{"compound": "amorphous Si3N4 with 4.3×10¹⁴ cm⁻² NH2 and 4.3×10¹⁴ cm⁻² NH", "system": "reaction [C6H5S]* + HfCp(NMe2)3 → NMe2* + [C6H5S]Hf(C5H5)(NMe2)2 (HfCp(NMe2)3 = (cyclopentadienyl)tris(dimethylamido)hafnium) at a full inhibitor layer of benzenethiol (bound by PhSH + NH2* → C6H5S* + NH3; 3.4 per nm²), less one molecule per cell,, supercell area of 1.16 nm²", "method": "optB88-vdW//r²SCAN+rVV10", "remark": "not checked against measurements; from a constrained structure, not a true saddle; its edge-sharing tetrahedra may be unusually reactive; one patch of a glass that a learned potential made; the slab has a lower form", "ΔETS (vs. separated reactants) [eV]": 3.03, "activation barrier relative to the adsorbed state [eV]": 4.17}
{"compound": "methylated a-SiO2 representing SiOCH, with surface densities of 2.8 nm⁻² for Si-CH3 and 1.4 nm⁻² for OH", "system": "reaction O-H* + Ru(acac)3 → O-Ru(acac)2* + Hacac (Ru(acac)3 = tris(acetylacetonato)ruthenium) at a full inhibitor layer of bis(dimethylamino)dimethylsilane (bound by SiMe2(NMe2)2 + H* → SiC4H12N* + C2H7N; 0.7 per nm²), supercell area of 1.45 nm²", "method": "HSE06-D3(BJ)//r²SCAN+rVV10", "remark": "not checked against measurements; one patch of a glass that a learned potential made; the slab may have a lower form", "ΔETS (vs. separated reactants) [eV]": 1.51, "reaction energy from the separated reactants to the adsorbed products [eV]": 0.97, "E(separated products) − E(separated reactants) [eV]": 1.48}
{"compound": "a-Al2O3 with a surface OH coverage of 7.2 per nm²", "system": "reaction Mo(MeCp)(CO)2(NO) → Mo(MeCp)(CO)(NO)* + CO (Mo(MeCp)(CO)2(NO) = dicarbonyl(methylcyclopentadienyl)(nitrosyl)molybdenum) at a full inhibitor layer of acetylacetone (enol) (bound by Hacac + OH* → C5H7O2* + H2O; 3.6 per nm²), less one molecule per cell,, supercell area of 1.11 nm²", "method": "r²SCAN+rVV10", "remark": "not checked against measurements; one patch of a glass that a learned potential made; the slab has a lower form", "ΔETS (vs. separated reactants) [eV]": 1.41, "activation barrier relative to the adsorbed state [eV]": 2.08, "shift of the transition-state energy by the inhibitor, inhibited less uninhibited surface, each at its best site [eV]": 1.31, "reaction energy from the separated reactants to the adsorbed products [eV]": 1.22, "E(separated products) − E(separated reactants) [eV]": 1.37}
{"compound": "clean (0001) facet of Ru", "system": "reaction [C2H5S]* + HfCp(NMe2)3 → NMe2* + [C2H5S]Hf(C5H5)(NMe2)2 (HfCp(NMe2)3 = (cyclopentadienyl)tris(dimethylamido)hafnium) at a full inhibitor layer of diethyl sulfide (bound by Et2S → C2H5S* + C2H5*; 2.5 per nm²), supercell area of 1.57 nm²", "method": "r²SCAN+rVV10", "remark": "not checked against measurements", "ΔETS (vs. separated reactants) [eV]": 2.11, "activation barrier relative to the adsorbed state [eV]": 3.01, "reaction energy from the separated reactants to the adsorbed products [eV]": 1.39, "E(separated products) − E(separated reactants) [eV]": 2.30}